DFT results

With r2SCAN+U, we obtain for cubic Cs2NiF6 [Fm-3m, #225] a nearest neighbours (Ni–F) of 1.78 Å and a nearest neighbours (Cs–F) of 3.18 Å.

Calculations on cubic CuMn5Te8 [F-43m, #216] with r2SCAN+rVV10 yield a nearest neighbours (Cu–Te) of 2.56 Å and a nearest neighbours (Mn–Te) of 2.64 Å.

With r²SCAN, we obtain for orthorhombic Au3In2Bi [Cmcm, #63] a nearest neighbours (Au–Au) of 2.80 Å, a nearest neighbours (Au–In) of 2.83 Å and a nearest neighbours (Au–Bi) of 2.92 Å.

Calculations on cubic Mo3PtGaN [P2_13, #198] with r²SCAN yield a nearest neighbours (Mo–N) of 2.11 Å and a nearest neighbours (Pt–Ga) of 2.53 Å.

Calculations on tetragonal Cu4Au4Sn [I4/m, #87] with r²SCAN yield a nearest neighbours (Cu–Cu) of 2.36 Å, a nearest neighbours (Cu–Au) of 2.60 Å and a nearest neighbours (Cu–Sn) of 2.92 Å.

Calculations on Y5ZnGa2 [I4/mcm] with r²SCAN yield a nearest neighbours (Ga–Ga) of 2.57 Å, a nearest neighbours (Y–Ga) of 3.01 Å and a nearest neighbours (Y–Zn) of 3.19 Å.

Calculations on LaHfP2 [R-3m] with r²SCAN yield a nearest neighbours (Hf–P) of 2.67 Å and a nearest neighbours (La–P) of 2.95 Å.

Calculations on hexagonal La6ZnSb2 [P-62m, #189] with r2SCAN+rVV10 yield a nearest neighbours (La–Zn) of 3.08 Å and a nearest neighbours (La–Sb) of 3.35 Å.

Calculations on cubic SrCaAuAs [F-43m, #216] with r2SCAN+rVV10 yield a nearest neighbours (Ca–Au) of 3.20 Å and a nearest neighbours (Sr–As) of 3.20 Å.

Calculations on HfTi3In3 [P63/m] with r²SCAN yield a nearest neighbours (Ti–In) of 2.81 Å and a nearest neighbours (Hf–In) of 3.01 Å.

Calculations on CaMg2Cl6·12H2O [R-3] with r2SCAN+rVV10 yield a nearest neighbours (O–H) of 0.97 Å, a nearest neighbours (Mg–O) of 2.05 Å, a nearest neighbours (H–Cl) of 2.12 Å and a nearest neighbours (Ca–Cl) of 2.75 Å.

With r²SCAN, we obtain for tetragonal Y2Pd5Cu2Zn [P4/mbm, #127] a nearest neighbours (Pd–Cu) of 2.50 Å, a nearest neighbours (Y–Cu) of 2.66 Å and a nearest neighbours (Pd–Zn) of 2.75 Å.

Calculations on WMoTe3Se [P-6m2] with r2SCAN+rVV10 yield a nearest neighbours (Mo–Se) of 2.57 Å, a nearest neighbours (Mo–Te) of 2.71 Å and a nearest neighbours (W–Te) of 2.71 Å.

With r²SCAN, we obtain for orthorhombic YSc2Al [Immm, #71] a nearest neighbours (Sc–Al) of 2.93 Å and a nearest neighbours (Y–Al) of 3.12 Å.

With r²SCAN, we obtain for tetragonal Sr2CaMg3Sn4 [P-4m2, #115] a nearest neighbours (Mg–Sn) of 2.74 Å, a nearest neighbours (Ca–Sn) of 3.05 Å and a nearest neighbours (Sr–Mg) of 3.69 Å.

With r²SCAN, we obtain for monoclinic Y3RuRh [P2_1/c, #14] a nearest neighbours (Y–Rh) of 2.73 Å and a nearest neighbours (Y–Ru) of 2.76 Å.

With r²SCAN, we obtain for monoclinic Nd4Cu(TeO3)5Cl3 [C2, #5] a nearest neighbours (Te–O) of 1.88 Å, a nearest neighbours (Cu–Cl) of 2.27 Å and a nearest neighbours (Nd–O) of 2.36 Å.

With r²SCAN, we obtain for tetragonal Sc2CoAuC [P4/mmm, #123] a nearest neighbours (Co–C) of 1.80 Å, a nearest neighbours (Sc–C) of 2.30 Å and a nearest neighbours (Sc–Au) of 2.93 Å.

With r2SCAN+rVV10, we obtain for La6As3PSe2 [C2/m] a nearest neighbours (La–As) of 3.01 Å, a nearest neighbours (La–P) of 3.01 Å and a nearest neighbours (La–Se) of 3.09 Å.

Calculations on hexagonal PtAg3 [P-6m2, #187] with r²SCAN yield a nearest neighbours (Ag–Ag) of 2.83 Å and a nearest neighbours (Pt–Pt) of 2.83 Å.

With r²SCAN, we obtain for La4RhGa3 [Pmm2] a nearest neighbours (Ga–Ga) of 2.63 Å, a nearest neighbours (Rh–Ga) of 2.68 Å, a nearest neighbours (La–Rh) of 2.78 Å and a nearest neighbours (La–Ga) of 3.14 Å.

Calculations on trigonal KGaUBr6 [P-31c, #163] with r2SCAN+U yield a nearest neighbours (U–Br) of 2.80 Å, a nearest neighbours (Ga–Br) of 3.09 Å and a nearest neighbours (K–Br) of 3.32 Å.

With r2SCAN+rVV10, we obtain for C10H11NO4 [P-1] a nearest neighbours (H–O) of 1.01 Å, a nearest neighbours (C–H) of 1.08 Å, a nearest neighbours (C–O) of 1.21 Å, a nearest neighbours (C–C) of 1.34 Å and a nearest neighbours (C–N) of 1.38 Å.

With r²SCAN, we obtain for rhombohedral Ca3Pd2Zn7 [R-3m, #166] a nearest neighbours (Pd–Zn) of 2.60 Å, a nearest neighbours (Zn–Zn) of 2.69 Å, a nearest neighbours (Ca–Pd) of 3.13 Å and a nearest neighbours (Ca–Zn) of 3.18 Å.